Simulation summary

HSE06 predicts that kesterite Cu₂BeSnSe₄ has a computed Eg^dir of 1.30 eV, a computed band gap including spin-orbit coupling of 1.23 eV, a mass per unit volume of 5.45 g/cm3 and a formation energy ΔEcp relative to the most competing phases of -3 meV/atom.

r2SCAN predicts that LiPd₃H₄ (Pm3̄m, cubic) has an enthalpy of formation of -0.2 eV atom⁻¹.

r2SCAN gives ScWOs(1 1 0) (Imma, orthorhombic) a work function Φ of 4.0 eV.

r2SCAN gives Cs6K6Ge8Ta6Si4O45 (C2) a magnetic moment of 0.0 Bohr magnetons per atom.

RPBE predicts that Ir₂GaAs(1 0 1) (Pmn2₁, orthorhombic) has a RPBE ΔE_ads(*C) of 2.58 eV.

PBEsol predicts that Ba8Ga3 (P-1) has a mass per unit volume of 5.02 g/cm3, a formation energy ΔEcp relative to the most competing phases of 34 meV/atom and a DOS at the Fermi level of 0.78 per eV per atom.

HSE06 gives PtHfO4 (Cmmm) a computed band-gap energy of 2.2 eV.

r2SCAN+U gives Ba₁₆Ni₁₅MnO₃₂ (P2/m, monoclinic) (remark: the magnetic order is undecided) a maximum local magnetic moment of 2.58 Bohr magnetons, a μ_0M_s of 0.03 T and an energetic preference for ferromagnetism over the lowest-lying alternative ordering of 0.0 meV per magnetic atom.

r2SCANh gives Ca8HgGe15O40 (P1) a mass per unit volume of 5.33 g/cm3.

r2SCAN predicts that Y₄Fe₂O₉(1 1 1̄) (P2₁/c, monoclinic) has an ionisation energy of 5.2 eV.

the study of doping limits (r2SCAN, against HSE06's band edges) gives trirutile-type Al₂TeO₆ a Fermi-level limit for hole doping, measured upward from the top of the valence band of 0.66 eV and an E_CBM − E_pin for n-type doping of 0.38 eV.

r2SCAN gives NbV₂Si (P4₂/mmc, tetragonal) an enthalpy of formation of -0.4 eV atom⁻¹.

r2SCAN gives AcRu2Ge2 (I4/mmm) a magnetic moment of 0.0 Bohr magnetons per atom.

r2SCAN predicts that MnRh₃IrGa₃(1 1 0) (Fd3̄m, cubic) has an E_surf of 1.8 J m-2.

HSE06 gives layered hexagonal MgMoN₂ a computed band-gap energy of 1.2 eV.

r2SCAN predicts that MgHf3N (Cmcm) has a formation energy of the most stable exchange antisite pair of 1.22 eV.